Computed values

1. GaAs (F-43m), substitutional Ge on the As site at the As-core 90° Shockley partial, Burgers vector 1/6⟨112⟩, line along ⟨110⟩, glide plane (111), core structure: glide set, with the double-period reconstruction, one defect per 16.0 Å of line: HSE06 on r2SCAN geometries (remark: the same calculation in r2SCAN missed its lab check in Si; includes the potential of a charged line, which depends on the cell) segregation energy to the dislocation for charge state -1, sign chosen so that positive means attraction 0.95 eV
2. ZnTe (F-43m), Na on Zn's site at the Zn core of the 30° Shockley partial, Burgers vector 1/6⟨112⟩, line along ⟨110⟩, glide plane (111), core structure: glide set, unreconstructed, one defect per 17.3 Å of line: r2SCAN (remark: this method missed its lab check in Si; includes the potential of a charged line, which depends on the cell) E_b to the dislocation (E_b > 0 attractive), E_F − E_VBM = 0.44 eV 0.93 eV, E_b to the dislocation (E_b > 0 attractive), E_F − E_VBM = 1.04 eV 0.93 eV
3. AlAs (F-43m), As on Al's site at the As core of the 90° Shockley partial, Burgers vector 1/6⟨112⟩, line along ⟨110⟩, glide plane (111), core structure: glide set, with the double-period reconstruction, one defect per 16.1 Å of line: r2SCAN (remark: this method missed its lab check in Si) E_b to the dislocation (E_b > 0 attractive), E_F at midgap, q_core = 0, q_bulk = +1 1.02 eV, segregation energy to the dislocation for charge state 0, sign chosen so that positive means attraction 0.98 eV
4. C (Fd-3m), O interstitial at the Lomer dislocation, Burgers vector 1/2⟨110⟩, line along ⟨110⟩, glide plane (001), core structure: 5/7 ring, one defect per 10.1 Å of line: HSE06 on r2SCAN geometries (remark: the same calculation in r2SCAN missed its lab check in Si; the crystal between the cell's cores is strongly sheared) E_b to the dislocation (E_b > 0 attractive), E_F − E_VBM = 0.03 eV 7.82 eV, E_b to the dislocation (E_b > 0 attractive), E_F − E_VBM = 4.49 eV 7.82 eV
5. InP (F-43m), In vacancy at the In-core Lomer dislocation, Burgers vector 1/2⟨110⟩, line along ⟨110⟩, glide plane (001), core structure: 5/7 ring, one defect per 16.7 Å of line: HSE06 on r2SCAN geometries (remark: the same calculation in r2SCAN missed its lab check in Si; may be much too strong, as the cell's other dislocations add to the shear; includes the potential of a charged line, which depends on the cell; the crystal between the cell's cores is strongly sheared; a neighbour fills the vacancy at the core or in the bulk) segregation energy to the dislocation for charge state +1, sign chosen so that positive means attraction 2.38 eV
6. AlN (P63mc), Ge substituting for Al at an undissociated basal screw dislocation, Burgers vector 1/3⟨11-20⟩, line along ⟨11-20⟩, core structure: shuffle set, in the middle of a six-membered ring, one defect per 12.4 Å of line: r2SCAN (remark: this method missed its lab check in Si) E_b to the dislocation (E_b > 0 attractive), E_F − E_VBM = 0.28 eV 0.13 eV, E_b to the dislocation (E_b > 0 attractive), E_F − E_VBM = 4.6 eV 2.18 eV
7. Si (Fd-3m), interstitial He at the perfect 60° dislocation, Burgers vector 1/2⟨110⟩, line along ⟨110⟩, glide plane (111), core structure: glide set, with a 5/7 ring and its core atoms paired along the line, one defect per 15.4 Å of line: dielectric-dependent r2SCAN hybrid on r2SCAN geometries (remark: the same calculation in r2SCAN missed its lab check) segregation energy to the dislocation for charge state 0, sign chosen so that positive means attraction 0.80 eV
8. Ge (Fd-3m), Ag_Ge at a Lomer edge dislocation, Burgers vector 1/2⟨110⟩, line along ⟨110⟩, glide plane (001), core structure: 5/7 ring, one defect per 16.1 Å of line: r2SCAN (remark: this method missed its lab check in Si; may be much too strong, as the cell's other dislocations add to the shear; the crystal between the cell's cores is strongly sheared) segregation energy to the dislocation for charge state -1, sign chosen so that positive means attraction 1.13 eV
9. SiC (F-43m), Ga on Si's site at the C core of the Lomer edge dislocation, Burgers vector 1/2⟨110⟩, line along ⟨110⟩, glide plane (001), core structure: 5/7 ring, one defect per 12.3 Å of line: HSE06 on r2SCAN geometries (remark: the same calculation in r2SCAN missed its lab check in Si; the crystal between the cell's cores is strongly sheared) segregation energy to the dislocation for charge state -1, sign chosen so that positive means attraction 1.34 eV